DFT results

Compound	Symmetry	Method	Remark	ΔE_mix vs. Fm3̄m AgTl₂AlF₆ and Fm3̄m AgIn₂AlF₆ [meV per atom]
AgAlF₆InTl	F4̄3m	r²SCAN	doubtful: the cell and its end members may not have kept one structure	-0.153